Computed values

Formula  Space group  Case  Theory  Remark  Result
P42/mnm SnO2(110) on Cmcm CaSO4(001), fit 2  -  -  r2SCAN+rVV10 with HSE06 band edges  -  valence offset (film less substrate) 0.0576 eV; conduction offset (film less substrate) -5.31 eV
MoSi2(001) [I4/mmm]/MnO(100) [Fm-3m] interface  -  -  r2SCAN+rVV10  -  shortest distance across 1.83 Å; interface dipole 2.73 eV
Fm-3m MgO(100) on P63/mmc BN(0001)  -  -  r2SCAN+rVV10  -  work of separation 0.394 J/m²; shortest distance across 3.00 Å; interface dipole 0.132 eV
HfTa5Ni6Al6  Cm, No. 8  partner: sapphire(0001)  r²SCAN  -  work of adhesion to sapphire(0001) by r2SCAN 2.80 J/m²
ZrSe2/MoTeS vdW heterojunction  -  -  r2SCAN+rVV10 with HSE06 band edges  this method failed a lab check: barrier for holes  hole barrier from the lower sheet into the upper -0.246 eV
Pd2B(010) [Pnnm]/MgO(100) [Fm-3m] interface  -  -  r2SCAN+rVV10  this method failed a lab check: work of separation  work of separation 0.813 J/m²
Pm-3m ScRh3(110) on F-43m GaP(110)  -  -  r2SCAN+rVV10  this method failed a lab check: work of separation  work of separation 3.47 J/m²
CaS(100) [Fm-3m] on top of Rb2Se(111) [Fm-3m]  -  -  r2SCAN+rVV10 with HSE06 band edges  -  valence offset (film less substrate) -1.14 eV; conduction offset (film less substrate) -0.379 eV
FeCo(110) [Pm-3m]/KH(110) [Fm-3m] interface  -  -  r2SCAN+rVV10  -  shortest distance across 1.71 Å; interface dipole 4.66 eV
eta-Mn3N2  I4/mmm  -  r2SCAN+rVV10  -  volume 10.5 Å³ per atom
TeO3  P42/mnm, No. 136  -  HSE06 with spin-orbit coupling where it matters, over all directions  -  mean electron mass 0.37 electron masses
Y2SiO5(10-1) [C2/c]/HfO2(11-1) [P21/c] interface  -  -  r2SCAN+rVV10  -  work of separation 1.78 J/m²; shortest distance across 2.13 Å; interface dipole -1.81 eV
MgBr2(0001) [P-3m1] on top of Mg4Nb2O9(0001) [P-3c1]  -  -  r2SCAN+rVV10 with HSE06 band edges  -  valence offset (film less substrate) -1.48 eV; conduction offset (film less substrate) -1.26 eV
Sr2Cd2SbAsF2  Pmma  -  r2SCAN+rVV10  -  density 5.97 g/cm³; energy above competing phases 26 meV/atom; cohesive energy 3.80 eV/atom
SrF2(111) [Fm-3m] on top of MoO3(100) [Pnma]  -  -  r2SCAN+rVV10 with HSE06 band edges  -  valence offset (film less substrate) 0.115 eV; conduction offset (film less substrate) 5.98 eV
Ti6SnN3  Cmcm  compare: mixture  RPBE against the same mixture relaxed again  -  energy in RPBE above the mixture of its competing phases 36 meV per atom